{"formula": "rhombohedral TaCu", "sg": "R-3m", "case": "+2.25% biaxial strain in (0001), no Poisson relaxation", "xc": "PBEsol", "calculated band gap [eV]": 0.00}
{"formula": "monoclinic ordered Ga0.5Al0.5N", "sg": "Cm", "case": "(010)-plane biaxial strain: -1%", "xc": "HSE06@PBE", "calculated band gap [eV]": 4.12}
{"formula": "tetragonal Ag3In2Sn", "sg": "P4/mmm", "case": "under uniaxial strain of +2.25% in the [100] direction, other dimensions fixed", "xc": "LAK", "calculated band gap [eV]": 0.00}
{"formula": "monoclinic MoNbTi2O8", "sg": "C2/m", "xc": "r2SCAN", "calculated band gap [eV]": 0.00}
{"formula": "hexagonal TiSiC2", "sg": "P63mc", "case": "(0001)-plane biaxial strain: -1%", "xc": "HSE06", "calculated band gap [eV]": 1.72}
{"formula": "CeB3C3", "sg": "R3m", "case": "-3% biaxial strain in the (0001) plane", "xc": "PBEsol", "calculated band gap [eV]": 0.00}
{"formula": "WSi3O8", "sg": "C2", "case": "+2% uniaxial strain along [001], other dimensions held", "xc": "HSE06@PBE", "calculated band gap [eV]": 2.63}
{"formula": "rhombohedral MoAsBr", "sg": "R3m", "case": "at a pressure of 2 GPa", "xc": "PBE+D3(BJ)", "calculated band gap [eV]": 0.32}
{"formula": "tetragonal Pb2HfSnO6", "sg": "P4/mmm", "xc": "PBEsol", "calculated band gap [eV]": 2.41}
{"formula": "hexagonal AlB7N8", "sg": "P-6m2", "xc": "LDA", "calculated band gap [eV]": 2.26}
{"formula": "InP3", "sg": "R-3m", "case": "at 2 GPa", "xc": "AM05", "calculated band gap [eV]": 0.00}
{"formula": "rhombohedral TiTaNb2Co8", "sg": "R3m", "case": "(0001)-plane biaxial strain: +3%", "xc": "TPSS", "calculated band gap [eV]": 0.00}
{"formula": "monoclinic SnGe4C", "sg": "P21", "xc": "r2SCAN", "calculated band gap [eV]": 0.65}
{"formula": "hexagonal germanium(IV) oxide", "sg": "P63/mmc", "xc": "HSE06@PBE", "calculated band gap [eV]": 4.81, "expt.": "GeO2 (rutile, P42/mnm): optical gap = 5.35 eV (direct-allowed transition)"}
{"formula": "tetragonal ordered Ge0.25Si0.75O2", "sg": "P-4m2", "xc": "HSE06@PBE", "calculated band gap [eV]": 6.77}
{"formula": "monoclinic SiCO4", "sg": "C2", "case": "at a pressure of 2.5 GPa", "xc": "LAK", "calculated band gap [eV]": 5.53}